Calculated properties

* Ba2GeS4 (Pnma): r2SCANh computed band gap 3.44 eV
* AcCsMgTe3 (Cmcm): HSE06 computed band gap 2.80 eV
* Cu2LiPS4 (Pmn2_1): r2SCANh computed band gap 2.61 eV
* LuNaSe2 (R-3m): HSEsol computed band gap 2.63 eV
* CoMnSe2 (P-3m1): r2SCAN+rVV10 computed band gap 0.15 eV
* KPrO2 (R-3m): HSE06 (remark: 4f levels left out) computed band gap 5.09 eV
* Cr2Ni3O6 (C2/m): r2SCAN+U computed band gap 2.64 eV
* Ba2Sn (Pnma): HSE06 computed band gap 0.38 eV
* Ba2Ta4Se5S3 (Cm): HSE06 computed band gap 0.95 eV
* CeNb5Ru4 (P4/m): r²SCAN computed band gap 0.00 eV
* BaPt (Fm-3m): HSEsol computed band gap 0.23 eV
* GaSbTeZn (R3m): HSE06 computed band gap 1.31 eV
* CdThBr6 (P-31c): r2SCAN+D4 computed band gap 4.01 eV
* AgAu4I5 (P-421m): HSE06 computed band gap 2.19 eV
* Ba3H3P (Pm-3m): HSE06 computed band gap 1.58 eV
* Mn5NNa5P4 (P-1): r²SCAN computed band gap 0.90 eV
* TlBi2O4Br (Amm2): r2SCANh computed band gap 2.61 eV
* AlCuMg2Se4 (Pmn2_1): HSE06 computed band gap 2.79 eV
* NaSbO3 (Fddd): HSE06 computed band gap 4.32 eV; vs observed: NaSbO3 (ilmenite, R-3): band gap = 3.6 eV
* HoS3Sc (R32): HSE06 (remark: 4f levels left out) computed band gap 2.87 eV
* GeY2Zn (Pmc2_1): r²SCAN computed band gap 0.00 eV
* CoCrO4 (F-43m): r2SCAN+U computed band gap 1.55 eV
* Pa2Ir2In (P4/mbm): r²SCAN computed band gap 0.00 eV
* ErIr2Si (Pnma): PBE (remark: 4f levels left out) computed band gap 0.00 eV
* Al3AuBa (I4mm): PBE computed band gap 0.00 eV
* Cu3Sb4Sc3 (I-43d): HSE06 computed band gap 0.57 eV
* F12Fe3Ni2 (P2): r2SCAN+U computed band gap 0.89 eV
* SnGe5As4 (C2/m): r²SCAN computed band gap 0.55 eV
* MgBe2H6 (C2): HSE06 computed band gap 6.27 eV
* NbKrIBr4 (P-1): HSE06 computed band gap 2.21 eV
* Cs2Se3 (Cmc2_1): HSE06 computed band gap 1.69 eV
* Bi2PoO2 (I4/mmm): HSE06 computed band gap 0.00 eV